Simulation summary

tetragonal spinel ZnV$_{2}$O$_{4}$, +3% biaxial strain in the (001) plane | PBEsol+DMFT | largest screened d-shell local moment in the paramagnetic phase: 1.911 μ_B | maximum short-time (τ = 0) d-shell moment: 2.137 μ_B
CrTe2 [Pnnm] | PBEsol+DMFT (remark: not the ground state) | largest screened d-shell local moment in the paramagnetic phase: 2.625 μ_B | maximum short-time (τ = 0) d-shell moment: 3.036 μ_B
cubic CaVO$_{3}$ [Pm-3m, #221] | PBEsol+DMFT | largest screened d-shell local moment in the paramagnetic phase: 0.333 μ_B | maximum short-time (τ = 0) d-shell moment: 1.569 μ_B | quasiparticle mass enhancement 1/Z: 1.571
Ba$_{2}$RuFeO$_{6}$ [P4/mmm, #123], P4/mmm order with 33% unlike pairs | PBEsol+DMFT | largest screened d-shell local moment in the paramagnetic phase: 4.162 μ_B | maximum short-time (τ = 0) d-shell moment: 4.264 μ_B
MnCo2In3 [P4/mmm] | PBEsol+DMFT | largest screened d-shell local moment in the paramagnetic phase: 3.153 μ_B | maximum short-time (τ = 0) d-shell moment: 3.377 μ_B
D022 VAl$_{3}$ | PBEsol+DMFT | largest screened d-shell local moment in the paramagnetic phase: 0.153 μ_B | maximum short-time (τ = 0) d-shell moment: 1.842 μ_B | quasiparticle mass enhancement 1/Z: 1.250
Ba2IrRhNb2F2 [P-4m2], on the lattice of Ba2IrRhSb2F2 | PBEsol+DMFT | largest screened d-shell local moment in the paramagnetic phase: 0.455 μ_B | maximum short-time (τ = 0) d-shell moment: 1.804 μ_B | quasiparticle mass enhancement 1/Z: 1.263
Mn$_{2}$Hf$_{3}$Si$_{4}$ [C2/m, #12] | PBEsol+DMFT | largest screened d-shell local moment in the paramagnetic phase: 0.354 μ_B | maximum short-time (τ = 0) d-shell moment: 1.903 μ_B | quasiparticle mass enhancement 1/Z: 1.275
LiRuNiGa [F-43m, #216] | PBEsol+DMFT | largest screened d-shell local moment in the paramagnetic phase: 0.188 μ_B | maximum short-time (τ = 0) d-shell moment: 1.441 μ_B | quasiparticle mass enhancement 1/Z: 1.338
Ba2CrNbO6 [Fm-3m] | PBEsol+DMFT (remark: not the ground state) | largest screened d-shell local moment in the paramagnetic phase: 2.878 μ_B | maximum short-time (τ = 0) d-shell moment: 3.039 μ_B
TiCoNi$_{2}$ [P4/mmm, #123], -2% biaxial strain in the (001) plane | PBEsol+DMFT | largest screened d-shell local moment in the paramagnetic phase: 0.270 μ_B | maximum short-time (τ = 0) d-shell moment: 1.613 μ_B | quasiparticle mass enhancement 1/Z: 1.533
Hf3Nb3Ru4Ir2 [P4/mmm] | PBEsol+DMFT | largest screened d-shell local moment in the paramagnetic phase: 0.173 μ_B | maximum short-time (τ = 0) d-shell moment: 1.729 μ_B | quasiparticle mass enhancement 1/Z: 1.148